DFT results

Compound; System; Functional; Remark; Result
La-doped rocksalt Al0.75Sc0.25N with 4.17% of the cation sites substituted; stress-free, one quasi-random Al34Sc12La2N48 cell; r2SCAN+rVV10; the same calculation in HSE06 missed its lab check; theoretical electronic band gap (counting any defect levels) 1.57 eV
wurtzite Al0.67Sc0.33N with substitutional Mg on 6.25% of cations, charge-compensated by N vacancies on 2.08% of the N sublattice; stress-free, one quasi-random Al29Sc16Mg3N47 cell; HSE06; this method missed its lab check; theoretical electronic band gap (counting any defect levels) 2.61 eV
wurtzite AlN with Mg on 16.7% of the cation sites and Si on 16.7% of the cation sites; stress-free, one quasi-random Al32Mg8Si8N48 cell, lowest unconstrained path found for polarization reversal in 48 formula units; HSE06 on r2SCAN+rVV10 geometries; -; theoretical electronic band gap (at the transition state) 4.33 eV
Sc-doped monoclinic HfO2 (P21/c) with Sc on 12.5% of cation sites and charge-compensating vacancies on 3.12% of O sites; stress-free, one quasi-random Hf28Sc4O62 cell; HSE06 on r2SCAN+rVV10 geometries; not checked against measurements; theoretical electronic band gap (counting any defect levels) 5.08 eV
cubic rocksalt (B1) GaN with magnesium and tantalum substituting 25% and 12.5% of the cations, respectively; stress-free, one quasi-random Ga30Mg12Ta6N48 cell; HSE06 on r2SCAN+rVV10 geometries; this method missed its lab check; theoretical electronic band gap (counting any defect levels) 2.95 eV
KTaO3 perovskite; (001) film at +2% biaxial strain, space group Amm2; HSE06 on r2SCAN+rVV10 geometries; not checked against measurements; theoretical electronic band gap 3.82 eV
monoclinic (P21/c) Hf0.5Zr0.5O2 with Al on 6.25% of the cation sites and compensating vacancies on 1.56% of the O sites; clamped to the polar phase's (111) plane at +3% biaxial strain, in its own lowest orientation, one quasi-random Hf15Zr15Al2O63 cell; HSE06 on r2SCAN+rVV10 geometries; not checked against measurements; theoretical electronic band gap (counting any defect levels) 5.50 eV
cubic rocksalt (B1) AlN with zinc and vanadium substituting 4.17% and 2.08% of the cations, respectively; stress-free, one quasi-random Al45Zn2VN48 cell; r2SCAN+rVV10; the same calculation in HSE06 missed its lab check; theoretical electronic band gap (counting any defect levels) 0.62 eV
heterostructure of monolayer MoS2 on polar monolayer CuInP2S6; 2×2 on 1×1 cells, the polar layer strained to fit, the polar layer's dipole away from MoS2, which lies on its side without the Cu; HSE06 on r2SCAN+rVV10 geometries; not checked against measurements; theoretical electronic band gap 1.55 eV
a 5-layer stack of MoS2 in AbA BcB CbC BcB CaC stacking; sites lettered from the bottom, anions in capitals; HSE06 on r2SCAN+rVV10 geometries; not checked against measurements; theoretical electronic band gap 1.50 eV
wz-GaN:Sr,Ti with 8.33% Sr and 8.33% Ti as percentages of all cation sites; stress-free, one quasi-random Ga40Sr4Ti4N48 cell, uniform polarization reversal through the layered hexagonal structure; HSE06 on r2SCAN+rVV10 geometries; -; theoretical electronic band gap (at the transition state) 2.39 eV
wz-AlN with a cation-site Y concentration of 50%; stress-free, one quasi-random Al24Y24N48 cell; HSE06; this method missed its lab check; theoretical electronic band gap (counting any defect levels) 3.39 eV
α-PbO2-type (TiO2)_8 cell with Nd occupying 1 and Ta occupying 1 of the Ti positions; lowest arrangement found, stress-free, space group P1; HSE06 on r2SCAN+rVV10 geometries; "not checked against measurements; the α-PbO2-type cell is partly reconstructed; the α-PbO2-type cell's phonons weren't tested; 4f levels left out"; theoretical electronic band gap 4.19 eV
rutile TiO2 with 1 Mg for Ti and 1 O vacancy in 8 formula units; lowest arrangement found, (110) film at -2% biaxial strain, space group Cm; HSE06 on r2SCAN+rVV10 geometries; "not checked against measurements; for one orientation of the dopants"; theoretical electronic band gap 3.89 eV
polar orthorhombic Hf0.5Zr0.5O2 with Ti substituting for 6.25% of the cations; (111) film at -3% biaxial strain, one quasi-random Hf15Zr15Ti2O64 cell, uniform polarization reversal with the polar and spacer layers swapping roles; HSE06 on r2SCAN+rVV10 geometries; -; theoretical electronic band gap (at the transition state) 4.62 eV
AbC/AcB structure of antiparallel (AP) bilayer PtS2; at +4% biaxial strain, sites lettered from the bottom, anions in capitals; rev-vdW-DF2 with spin-orbit coupling; not checked against measurements; theoretical electronic band gap 0.84 eV